thermal ALD of RuSi on Ru/Si-terminated CsCl-type RuSi(110) from Ru(acac)3, then SiH2Cl2 (doses: 10 Pa for 2 s then 100 Pa for 10 s, with 5 s purges, acac: acetylacetonate) was studied in a mean-field microkinetic model on RPBE//rev-vdW-DF2 (worse than guessing on published processes) (remark: this model missed its lab check; the model has no sink for the precursor's carbon, so any that stays limits growth; some by-products' volatility is assumed; saturation is unsure, as dense layers rebuild the surface; no growth of RuSi; that may be false, as this functional puts deposition too far uphill), where its net Ru gain per ALD cycle at a substrate temperature of 400 °C equals 0.00 atoms/nm² and its net Si gain per ALD cycle at a substrate temperature of 400 °C equals 0.00 atoms/nm².

thermal atomic layer deposition of Ru on Ru(10-15) from Ru(Me-amd)2(CO)2 and HCOOH, with the metal precursor dosed first (doses: 10 Pa for 2 s then 100 Pa for 10 s, with 5 s purges, Me-amd: N,N'-dimethylacetamidinate) was studied in a mean-field microkinetic model on RPBE//rev-vdW-DF2 (worse than guessing on published processes) (remark: this model missed its lab check; every site acts as a step edge in the model; the precursor already loosens a ligand as it lands; the model has no sink for the precursor's carbon, so any that stays limits growth; self-limited growth; growth that counts as self-limited may still rise with the dose), where its net Ru gain per ALD cycle at a substrate temperature of 200 °C equals 6.3 atoms/nm².